{"formula": "parallel bilayer of CdI2-type ZnCl2 midway between AbC AbC and AbC BcA stacking", "case": "stacking listed bottom to top, anions in uppercase", "xc": "optB86b-vdW", "remark": "not checked against measurements", "energy difference ΔE from the AbC AbC configuration [meV per unit cell]": 10.51, "interlayer gap Δz between the interfacial atomic planes [Å]": 3.159}
{"formula": "a bilayer of PtSSe (Se-Pt-S from the bottom) on ZrS2 in AbC BcA stacking", "case": "sites lettered from the bottom, anions in capitals, strained to a common lattice", "xc": "DFT (LDA)", "remark": "not checked against measurements", "energy difference ΔE from the AbC AbC configuration [meV per unit cell]": 38.36, "interlayer gap Δz between the interfacial atomic planes [Å]": 2.936, "electrostatic potential difference (vacuum above minus vacuum below) [mV]": -533.9, "rigid-layer shear (C) mode frequency [1/cm]": 13.4, "rigid-layer LBM frequency [1/cm]": 34.9}
{"formula": "a bilayer of BiTeBr (Te-Bi-Br from the bottom) midway between AbC AbC and AbC BcA stacking", "case": "sites lettered from the bottom, anions in capitals", "xc": "DFT (LDA)", "remark": "not checked against measurements", "energy difference ΔE from the AbC AbC configuration [meV per unit cell]": 28.99, "interlayer gap Δz between the interfacial atomic planes [Å]": 3.073, "electrostatic potential difference (vacuum above minus vacuum below) [mV]": -1346.0}
{"formula": "a bilayer of HfSSe (S-Hf-Se from the bottom) on SnS2 in AbC CaB stacking", "case": "sites lettered from the bottom, anions in capitals, strained to a common lattice", "xc": "r2SCAN+rVV10", "remark": "not checked against measurements", "energy difference ΔE from the AbC AbC configuration [meV per unit cell]": 74.10, "interlayer gap Δz between the interfacial atomic planes [Å]": 3.679, "electrostatic potential difference (vacuum above minus vacuum below) [mV]": -113.6}
{"formula": "parallel bilayer of CdI2-type CaCl2 in AbC CaB stacking", "case": "stacking listed bottom to top, anions in uppercase", "xc": "rev-vdW-DF2", "remark": "not checked against measurements", "energy difference ΔE from the AbC AbC configuration [meV per unit cell]": 54.74, "interlayer gap Δz between the interfacial atomic planes [Å]": 3.674}
{"formula": "vertically stacked bilayer of SnSSe over ZrS2 (SnSSe ordered Se-Sn-S from below) at the midway point between AbC AbC and AbC BcA stacking", "case": "stacking sequence read from the bottom up, capital letters denote anions, lattice-matched by strain", "xc": "rev-vdW-DF2", "remark": "not checked against measurements; sensitive to the choice of valence shells", "energy difference ΔE from the AbC AbC configuration [meV per unit cell]": 20.45, "interlayer gap Δz between the interfacial atomic planes [Å]": 3.125}
{"formula": "a bilayer of ZrSSe (S-Zr-Se from the bottom) on ZrSe2 midway between AbC AbC and AbC BcA stacking", "case": "sites lettered from the bottom, anions in capitals, strained to a common lattice", "xc": "DFT (LDA)", "remark": "not checked against measurements; rough, as the gap is nearly or fully closed", "energy difference ΔE from the AbC AbC configuration [meV per unit cell]": 35.98, "interlayer gap Δz between the interfacial atomic planes [Å]": 2.973, "electrostatic potential difference (vacuum above minus vacuum below) [mV]": -101.8}
{"formula": "a parallel bilayer of CdI2-type ZnCl2 on HfS2 in AbC CaB stacking", "case": "sites lettered from the bottom, anions in capitals, strained to a common lattice", "xc": "optB86b-vdW", "remark": "not checked against measurements", "energy difference ΔE from the AbC AbC configuration [meV per unit cell]": 60.60, "interlayer gap Δz between the interfacial atomic planes [Å]": 3.557, "electrostatic potential difference (vacuum above minus vacuum below) [mV]": 104.4}